Calculated properties

r2SCAN+rVV10 run on P42/mnm MgF2(100) on P-6m2 WC(10-10) (remark: this method missed its lab check) finished: electronic contribution to the film's out-of-plane dielectric constant = 1.96
r2SCAN+rVV10 run on cubic HfO2(110) (distorted by relaxation) on a cubic RuAl(110) substrate (remark: this method missed its lab check) finished: electronic contribution to the film's out-of-plane dielectric constant = 4.76
r2SCAN+rVV10 run on I-42d SiO2(100) on P63/mmc Ti(0001) (remark: this method missed its lab check) finished: electronic contribution to the film's out-of-plane dielectric constant = 2.20
r2SCAN+rVV10 run on orthorhombic AlGaN2(010) on a tetragonal WSi2(001) substrate (remark: this method missed its lab check) finished: electronic contribution to the film's out-of-plane dielectric constant = 4.75
r2SCAN+rVV10 run on rhombohedral Ga2O3(0001) on a hexagonal Ti(0001) substrate, which rearranged (remark: carriers leaked into the film; this method missed its lab check) finished: electronic contribution to the film's out-of-plane dielectric constant = 3.96
r2SCAN+rVV10 run on rhombohedral Al2O3(0001) on a face-centered cubic Pt(111) substrate, which rearranged (remark: this method missed its lab check) finished: electronic contribution to the film's out-of-plane dielectric constant = 3.09
r2SCAN+rVV10 run on zircon-type HfSiO4(110) on a cubic TiC(100) substrate (remark: this method missed its lab check) finished: electronic contribution to the film's out-of-plane dielectric constant = 3.67
r2SCAN+rVV10 run on rhombohedral Ga2O3(01-12) on a body-centered cubic Nb(100) substrate (remark: this method missed its lab check) finished: electronic contribution to the film's out-of-plane dielectric constant = 4.04
r2SCAN+rVV10 run on Ia-3 Lu2O3(110) on Fm-3m Au(110) (remark: this method missed its lab check) finished: electronic contribution to the film's out-of-plane dielectric constant = 3.93
r2SCAN+rVV10 run on orthorhombic SrZrO3(101) on a face-centered cubic Pd(100) substrate (remark: this method missed its lab check) finished: electronic contribution to the film's out-of-plane dielectric constant = 4.28
r2SCAN+rVV10 run on R-3c Al2O3(0001) on Fm-3m Ir(111) (remark: this method missed its lab check) finished: electronic contribution to the film's out-of-plane dielectric constant = 3.09
r2SCAN+rVV10 run on Fm-3m BaF2(111) on P-6m2 WC(10-11) (remark: this method missed its lab check) finished: electronic contribution to the film's out-of-plane dielectric constant = 2.30